Computed values

[r2SCAN+D4] beta-Si3N4 (P63/m), started as P63/m (remark: doubtful: it includes the strain energy of another functional's geometry): energy difference ΔE with respect to the I-43d phase = -90.68 meV/atom